Within PBEsol, polar orthorhombic (Pca21) ZrO2 with La on 6.25% of the cation sites and Mo on 3.12% of the cation sites (stress-free, one quasi-random Zr29La2MoO64 cell, single domain, axis 1 the long one and 3 along the polarization as counted from fluorite) (remark: not checked against measurements) is found to have a second-order elastic constant C11 of 299 GPa, a second-order elastic constant C22 of 348 GPa, a second-order elastic constant C33 of 337 GPa, a second-order elastic constant C23 of 118 GPa, a second-order elastic constant C13 of 94 GPa and a second-order elastic constant C12 of 121 GPa.
Within PBEsol ΔSCF on r2SCAN+rVV10 geometries, a C atom (in a molecule with no bond to the surface; bonded to 3 H and Si; one of 3 alike) of intact adsorbed trimethyl(pyrrolidino)silane on OH-terminated amorphous SiO2 (4.1 OH nm⁻²) (adsorbed at an areal density of 0.69/nm²) (remark: its lab check passed, but had no case like this; one small patch, and a learned potential made the glass; the surface is metastable, as it has a lower form; at best metastable, as a reacted form is lower) is found to have a C 1s BE (vs. E_vac of the adsorbate-free surface, one-point calibration to experiment) of 290.06 eV.